According to PBEsol ΔSCF on r2SCAN+rVV10 geometries, a C atom (in CH3AlCl; bonded to 3 H and Al) of reacted AlMe2Cl (split into CH3AlCl (on Al and N) and CH3 (on Al)) on clean AlN(101̄0) slab (1.08 nm⁻² coverage) (remark: its lab check passed, but had no case like this; other products may be lower) has a C 1s core ionization energy (relative to the vacuum level of the surface with no adsorbate, calibrated using one experimental peak) of 288.48 eV. According to r2SCAN with semicore states, a Zn atom (bonded to 5 O at 1.93 to 2.13 Å) in amorphous In-Zn oxide (In:Zn = 1:1) (defect-free, quenched sample 3) (remark: such values missed their lab check; a learned potential made the glass) has a QCC C_Q for Zn-67 of 9.0 MHz. According to r2SCAN ΔSCF on r2SCAN+rVV10 geometries, an F atom (bonded to Si of the surface; F-surface Si 1.58 Å) of reacted NF3 (split into FNO (with O from the slab, with no bond to the surface) and 2 × F (on Si)) on dehydrated amorphous SiO₂ with strained, exposed Si sites and 1.4 free OH/nm² (0.69 nm⁻² coverage) (remark: its lab check passed, but had no case like this; one small patch, and a learned potential made the glass; the surface is metastable, as it has a lower form; other products may be lower) has a F 1s core ionization energy (relative to the vacuum level of the surface with no adsorbate, calibrated using one experimental peak) of 692.56 eV. At the HSE06 level, a C dopant on an O site complexed with an O vacancy in corundum (alumina) (charge +1, spin 1/2, about C1 symmetry, nucleus: O with 4 Al at 1.81 to 2.06 Å, 2.55 Å from the atom with the most spin) shows a smallest-magnitude principal value of the ¹⁷O hyperfine tensor of -11.3 MHz, a principal component of A(¹⁷O) with the second-largest magnitude of -11.9 MHz, a ¹⁷O A-tensor eigenvalue of largest magnitude of -24.5 MHz and a core spin-polarisation contribution to A_iso(¹⁷O) of 2.67 MHz. According to r2SCAN+rVV10//rev-vdW-DF2, Br overlayer of adatoms on Al-terminated Al₃Ti(110) (slab area 1.4 × 10⁻¹⁴ cm² per cell) (remark: not checked against measurements; the surface itself rearranges) has an adlayer formation energy per adsorbate at 7.1/nm², with gas-phase Br₂ as the reference state of -2.02 eV. At the rev-vdW-DF2 level, Ir(PF₃)₂ adsorbed on the Al/Ir termination of IrAl(110) shows a total net Bader charge summed over the adsorbate atoms of -0.96 e, an adsorbate-induced work function change, one adsorbate per 1.02 nm² of 0.36 eV and a highest-frequency harmonic mode of the adsorbate of 857 cm-1. At the r²SCAN level, a Ga atom (bonded to 4 O; 3.25 Å from the defect) at interstitial H (charge -1; as H on metal; nearest metals Zn at 1.7 Å, Zn at 1.9 Å, Ga at 2.4 Å, Ga at 3.2 Å and Zn at 3.3 Å) in amorphous Ga-Zn oxide (Ga:Zn = 1:1) (remark: such values missed their lab check; a learned potential made the glass; usually not the lowest form at this charge) shows a gallium-71 quadrupolar coupling C_Q of 22.0 MHz and a η (EFG) of 0.37. According to DD-PBE0, diffusion of the pair of substitutional As and a vacancy on Si sites along the Σ7 (321)[-111] symmetric tilt grain boundary in diamond-cubic Si (charge 0) (remark: not checked against measurements) has a migration activation energy Ea,m parallel to [1̄11] of 2.58 eV, a migration activation energy Ea,m parallel to [14̄5] of 2.58 eV, a migration barrier along the easiest direction, referenced to bulk of 1.47 eV and a migration barrier in the easiest direction minus the bulk's, plus the segregation energy of -0.84 eV. At the HSEsol level, a Mg vacancy in MgO (magnesium oxide) (global-minimum configuration found for each charge state) (remark: the supercell may bias an open shell's anisotropy; not checked against measurements) shows a lowest principal value of the force dipole tensor at defect charge q = 0 (positive when it dilates the crystal) of -0.2 eV, a second-largest principal component of the elastic dipole tensor for charge state 0 (positive if the defect expands the lattice) of 3.1 eV and a highest principal component of the elastic dipole tensor, P_max (charge state 0, positive for expansion of the host) of 3.1 eV. According to ωB97X-D3(BJ), the reaction of SnCl₄ with SiHCl₃ to form Sn(SiCl₃)Cl₃ and HCl in the gas phase has a Sn–Si internuclear separation for the new bond in the first-listed product of 2.52 angstrom, a MBO of the newly formed Sn–Si bond in product 1 of 0.84, a q_Sn (Hirshfeld, product 1) of 0.42 e, a length of the newly formed H–Cl bond in the second product of 1.28 angstrom and a Mayer bond index for the H-Cl bond formed in the second product of 0.99. According to r²SCAN, 1/6[112̄](111) slip in cubic ZnTe (zinc telluride) (space group F4̄3m) (glide set, free-electron concentration of 10×10²⁰ cm⁻³) (remark: not checked against measurements) has an unstable stacking fault energy γ_usf with relaxation only normal to the slip plane of 597 mJ/m², a normalized displacement at the GSFE curve maximum, with atoms relaxed only normal to the fault plane of 0.5, a maximum restoring stress, relaxation along the plane normal only of 8.07 GPa and a γ-surface energy at the full slip vector, atoms relaxed only perpendicular to the slip plane of 23.7 mJ/m². At the PBE0-D3(BJ)//ωB97X-D3(BJ) level, the gas-phase dissociative ionization e⁻ + InMeCl2 → InMeCl + Cl⁺ + 2 e⁻ (remark: not checked against measurements) shows a 0 K thermochemical threshold energy of 16.85 eV.